{"formula": "N out-diffusion at the W(100) surface", "case": "initial state: most stable subsurface site down to 2.15 Å, final state: most stable surface site, 1.2 N atoms nm⁻²", "xc": "RPBE + harmonic transition-state theory on rescaled rev-vdW-DF2 geometries and vibrations", "remark": "the same calculation in rev-vdW-DF2 missed its lab check", "log10 of the rate constant in s⁻¹ (200 °C)": -7.8, "log10 of the rate constant in s⁻¹ (300 °C)": -4.2, "log10 of the rate constant in s⁻¹ (400 °C)": -1.6}